compound; symmetry; theory; V/N [Å³ per atom]
C₁₇H₁₅N₃O₃; #9; r2SCAN+rVV10; 9.2
FrSnAs; P63mc; r2SCAN+rVV10; 36.4
La₂Pd₃As; #69; r2SCAN; 22.6
KHgPS₄; #11; r2SCAN+rVV10; 24.5
VMo2; I4/mmm; r2SCAN; 14.8
Ag₃InGa₃; #194; r2SCAN; 19.6
TiPd₃Zn; #12; r2SCAN; 14.7
Ba₂Ga₂Sn₃; #12; r2SCAN; 31.1
CsTl3Br4; Cmmm; r2SCAN+rVV10; 38.6
Fr2RbAt3; P-3m1; r2SCAN+rVV10; 59.4
HfTaNiP; #11; r2SCAN; 15.1
La₁₂Co₆Sb; #204; r2SCAN; 27.9
ScAu₂Sn; #63; r2SCAN; 20.4
KZnScF₆; #74; r2SCAN; 16.6
Cs₂TaSeCl₅; #107; r2SCAN+rVV10; 30.4
BaAgInSn2; I4mm; r2SCAN; 28.7
NbFeSi; #11; r2SCAN; 13.8
Rb₂BiF₅; #62; r2SCAN; 18.6
CaY₂Ge₂; #127; r2SCAN; 24.7
Li₂YNpTe₄; #10; r2SCAN+rVV10; 29.2
Tl2Se; P-3m1; r2SCAN+rVV10; 31.5
Sc₂RuZn; #123; r2SCAN; 17.5
C₁₃H₁₁FeNO; #2; r2SCAN+rVV10; 9.2
LuPaO₄; #123; r2SCAN; 12.5